HSE06-D3(BJ)//r²SCAN+rVV10 with a ωB97M-V cluster correction run on F-covered amorphous SiO2 (4.1 F atoms/nm²), etch step (*O)SiF3 + Cl(g) → *O• + SiClF3(g) (Cl• breaking the last Si-O back bond, from the Si side; once the site has reacted with 2 HF), at a site where one Si atom starts bonded to F at 1.56, F at 1.57, F at 1.57, O at 1.60 Å, 1.45 nm² cell (remark: r2SCAN+rVV10 missed its lab check on barriers; one patch of a glass that a learned potential made; one site of one small amorphous model; semilocal DFT tends to lower or remove radicals' barriers; the surface is metastable, as it has a lower form; without the halogen atom's spin-orbit coupling) finished: transition-state energy (relative to the separated reactants) = 1.44 eV
r²SCAN on HSE06 geometries run on wurtzite GaN in P63mc, Ca on Ga's site next to Fe on Ga's site, charge -1, spin 5/2, about Cs symmetry, nucleus: Ga with 4 N at 1.90 to 1.96 Å, 3.21 Å from the atom with the most spin, mean of 2 alike (remark: the isotropic part lacks core polarization; in a test radical the isotropic part was over 25% off the all-electron value) finished: isotropic ⁶⁹Ga hyperfine coupling a = 10.9 MHz, axial ⁶⁹Ga hyperfine coupling b (A∥ = a + 2b) = 1.60 MHz
hybrid DFT (HSE06) run on diamond (carbon), substitutional nitrogen dopant adjacent to an interstitial hydrogen atom (N_C–H_i), net spin 1 μB at charge +1 and 0 μB at charge 0 (remark: such energies were too low in their lab check) finished: vertical emission energy if radiative (electron capture at charge +1) = 3.79 eV, vertical photoionization energy (electron release from charge 0) = 4.97 eV, vertical emission energy if radiative (hole capture at charge 0) = 0.33 eV, vertical photoionization energy (hole release from charge +1) = 1.51 eV
DFT (r2SCAN) run on amorphous Ga-Zn oxide (Ga:Zn = 5:1), Ga atom (bonded to 4 O; to 5 O without the defect; 2.71 Å from the defect) at interstitial H (charge -1; as H on metal; nearest metals Ga at 1.6 Å, Ga at 2.6 Å, Ga at 2.7 Å, Ga at 2.8 Å and Zn at 2.9 Å) (remark: such values missed their lab check; a learned potential made the glass; usually not the lowest form at this charge) finished: quadrupole coupling C_Q of ⁷¹Ga = 20.1 MHz, field-gradient asymmetry η = 0.09
DFT (r2SCAN) run on 4H-SiC in P63mc, Mg on Si's site next to Ti on Si's site, on the quasi-cubic site of Si and the quasi-cubic site of Si, net spin 2 μB at charge 0 and 1 μB at charge -1 (remark: the spin is unsure; such values missed their lab check) finished: emission width at 0 K (electron capture at charge 0) = 0.33 eV
RPBE//rev-vdW-DF2 run on the reaction Ru(CH2CHCHCH2)(PhEt)(g) + 4 CH3OH(g) → Ru(s) + 6 C2H4(g) + 4 HCHO(g), PhEt: ethylbenzene (remark: this method missed its lab check, putting depositions too far uphill) finished: electronic reaction energy = 4.26 eV, reaction free energy with each gas at 1 bar (200 °C) = -0.35 eV, reaction free energy with each gas at 1 bar (300 °C) = -1.16 eV, reaction free energy with each gas at 1 bar (400 °C) = -1.97 eV
harmonic transition-state theory on RPBE//rev-vdW-DF2 run on Al(CH3CH(CH2)CH3)(Cp)* decomposition to Al(Cp)* and CH3CH(CH2)CH3* on IrAl(110) (Al/Ir-terminated) (remark: the barrier may be far too high, as the top wasn't joined to the reactant; no saddle, as the path falls straight to the products) finished: log10 of the backward rate constant in s⁻¹ (300 °C, per site at unit coverages) = 1.8
hybrid DFT (HSE06) run on vacant O site near the interface of orthorhombic-phase HfO2(100) on amorphous SiO2, 0.4 Å into the orthorhombic HfO2 from interface 2, at a site bonded to 2 Hf (remark: one site in one model; a metastable level; this method missed its lab check; includes rebonding) finished: vertical level above valence band of orthorhombic HfO2 (charge 0 to -1) = 6.10 eV, relaxation energy after the vertical transition (charge 0 to -1) = 0.68 eV, vertical level above valence band of orthorhombic HfO2 (charge -1 to 0) = 4.42 eV, relaxation energy after the vertical transition (charge -1 to 0) = 1.00 eV, mass-weighted displacement ΔQ between the charge states (0/-1) = 6.2 amu^½ Å
optB88-vdW//rev-vdW-DF2 run on SiH2Cl adsorbed on Co/Si-terminated CoSi(100) precovered with 0.6 iPr-dad per nm², 1.56 nm² cell, iPr-dad: 1,4-diisopropyl-1,4-diazabutadiene (remark: the same calculation in rev-vdW-DF2 missed its lab check on clean surfaces) finished: formation energy (against SiH4(g), HCl(g) and H2(g)) = -2.27 eV
hybrid DFT (HSE06) run on wurtzite BeO in P63mc, interstitial Au finished: distance from the Au atom to its nearest neighbour, O (charge +4) = 1.95 Å, distance from the Au atom to its nearest neighbour, O (charge +3) = 1.87 Å, distance from the Au atom to its nearest neighbour, O (charge +2) = 1.92 Å, distance from the Au atom to its nearest neighbour, O (charge +1) = 1.88 Å, distance from the Au atom to its nearest neighbour, O (charge 0) = 2.05 Å, distance from the Au atom to its nearest neighbour, Be (charge -1) = 2.04 Å
DD-RSH-CAM run on yttrium aluminum garnet (YAG), iridium dopant on an yttrium site (Ir_Y) finished: distance from the Ir atom to its nearest neighbour, O (charge +1) = 1.99 Å, displacement of the Ir atom from the lattice site (charge +1) = 0.53 Å, distance from the Ir atom to its nearest neighbour, O (charge 0) = 2.12 Å, displacement of the Ir atom from the lattice site (charge 0) = 0.08 Å, distance from the Ir atom to its nearest neighbour, O (charge -1) = 2.03 Å, displacement of the Ir atom from the lattice site (charge -1) = 0.97 Å
binary-encounter-Bethe (BEB) theory on G0W0 levels//ωB97X-D3(BJ) run on gaseous GeH2(OMe), name: dihydrido(methoxo)germanium (remark: this method missed its lab check) finished: peak total electron-impact ionization cross section = 9.20 Å²
DFT (PBEsol) run on hydroxylated α-Al2O3(0001), with 15.3 bridging OH per nm², band of the antisymmetric Hf-O stretch of O bonded to two Al and Hf (mixed with the bend of OH bonded to two Al; skeletal bend at Al bonded to six O; the lower in wavenumber of 2 such; one mode per cell) at the reacting site after the step O-H* + (O)2HfCl2* → (O)3HfCl* + HCl (earlier: HfCl4 binds at O-H and loses Cl as HCl, then the grafted group loses Cl as HCl to another O-H), 1.4 nm² cell (remark: not checked against measurements; the product may have lower forms; less sure, as it couples to atoms that were held) finished: infrared intensity (per cell, field normal to the surface) = 1.0 km/mol
r²SCAN ΔSCF on r²SCAN+rVV10 geometries run on bare Cu(100) slab, I atom (bonded to 4 Cu of the surface; one of 2 alike) of reacted SiH2I2 (split into SiH2 (on Cu) and 2 × I (on Cu)), coverage 0.99 per nm² (remark: not checked against measurements; other products may be lower) finished: core-level I 3d5/2 binding-energy shift (relative to I bonded to Si in gaseous SiH2I2, after adding the adsorbate-free surface's work function) = -2.45 eV, initial-state part of the I 3d5/2 shift (relative to I bonded to Si in gaseous SiH2I2, after adding the adsorbate-free surface's work function) = 0.50 eV, final-state (screening) part of the I 3d5/2 shift (relative to I bonded to Si in gaseous SiH2I2, after adding the adsorbate-free surface's work function) = -2.95 eV
DFT (PBEsol) run on CaTiO3-based perovskite alloy with 4 Sr on the Ca sublattice and 4 Zr on the Ti sublattice per 8 formula units, one quasi-random cell, stress-free, space group P1 (remark: not checked against measurements) finished: highest zone-center optical phonon (40-atom cell, no LO-TO splitting) = 799 cm-1
DFT (r2SCAN) run on low-density amorphous InGaZnO4 (5.24 g/cm³), O atom (bonded to 1 In, 1 Ga and 1 Zn; 3.12 Å from the defect) at an O vacancy with one H 3.7 Å away (charge -1; as H on metal; the missing O was bonded to 1 In and 2 Zn; the metals nearest to the vacant site are In at 1.7 Å, Zn at 1.8 Å, Zn at 1.9 Å, Zn at 2.5 Å and Zn at 3.2 Å) (remark: such values missed their lab check; a learned potential made the glass; metals trap two of the electrons, and in HSE06 such forms are almost never as stable as charge +1) finished: quadrupole coupling C_Q of ¹⁷O = 4.70 MHz, field-gradient asymmetry η = 0.20
DFT (r2SCAN) run on baddeleyite-type hafnia, strontium dopant on a hafnium site adjacent to a zirconium dopant on a hafnium site (Sr_Hf–Zr_Hf), charge -2 (remark: such values missed their lab check) finished: initial-state O 1s binding-energy shift from the perfect crystal (one atom 4.2 Å from the defect's centre) = -0.68 eV, initial-state O 1s binding-energy shift from the perfect crystal (one atom 4.3 Å from the defect's centre) = -0.66 eV
LC-ωPBE-D3(BJ)/SMD//B3LYP-D4 run on aqueous cleavage of the Si-O bond of SiF-O at a corner of the cage Si4O6, whose other corners bear H (a cluster model of SiO2) by water (helped by H3PO4), 3 further explicit waters, etchant at 1 mol/L, an alternative to the lowest path found, associative path (remark: this method missed its lab check) finished: Gibbs energy barrier at 25 °C (largest rise from the reactants or any minimum reached first) = 36.5 kJ/mol
rev-vdW-DF2//r²SCAN+rVV10 run on GaF3 (amorphous), ligand transfer F* + SiCl2(CH3)2 → Cl* + SiFCl(CH3)2, which hands Cl to a top Ga atom (originally bonded to 5 F), 1.39 nm² cell (remark: not checked against measurements; one site of one small amorphous model) finished: energy of the most strongly bound state found (relative to the separated reactants) = -1.26 eV, reaction energy (from the most strongly bound state found to the separated products) = 0.45 eV
RPBE//rev-vdW-DF2 run on Rh(100) with adsorbed RhO (remark: the same calculation in rev-vdW-DF2 missed its lab check) finished: formation energy (against Rh(s), H2O(g) and H2(g)) = 1.48 eV
HISS run on O-vacancy–2H complex near the interface of an Al2O3 overlayer on GaN(0001), 0.8 Å into the amorphous Al2O3 from interface 1, the Ga face, (0001), of GaN against Al2O3 (remark: one site in one model; a metastable level in HSE06; the passivant doesn't stay bonded at the defect; the same calculation in HSE06 missed its lab check) finished: transition level above valence band of GaN (+3/+2) = 0.38 eV
a mean-field microkinetic model on rev-vdW-DF2 (worse than guessing on published processes) run on thermal ALD of NiAl on Al-terminated NiAl(100) from Ni(iPr-amd)2, then Al(CH3)2Cl, then H2, doses: 10 Pa for 2 s then 100 Pa for 10 s then 100 Pa for 10 s, with 5 s purges, iPr-amd: N,N'-diisopropylacetamidinate (remark: this model missed its lab check; the model has no sink for the precursor's carbon, so any that stays limits growth; no growth of NiAl, with solid C favoured; that may be false, as this functional puts deposition too far uphill) finished: net Al growth per cycle (200 °C) = 0.00 atoms/nm², net Ni growth per cycle (200 °C) = 0.00 atoms/nm²
DFT (PBEsol) run on Cu on the Al site at the coincidence interface between RuAl(110) and Ta-terminated TaN(0001) in the WC structure, one solute atom per 1.51 nm², matched at 6:10 surface cells, rotated by 24.7°, TaN strained by 1.6% and -0.5% (remark: not checked against measurements; an idealized interface, with no sites tried inside the TaN) finished: segregation energy from a substitutional site in bulk RuAl (negative if bound) (most stable site) = -0.46 eV
BEEF-vdW on rev-vdW-DF2 geometries run on bare tetragonal SrTiO3(001), TiO2-ended, ordered monolayer of the phosphonic acid C6H7O3P (R-PO(OH)2 → RPO3H* + H*, R = phenyl, H* on a surface anion) (remark: not checked against measurements; a small difference, which magnifies errors; at one density or more, not every molecule is bonded to the surface; at one density or more, protons moved, so the layer isn't quite the equation's product) finished: reaction energy per added molecule (on going from 3.30 to 4.95 per nm², negative if favourable) = -0.3 eV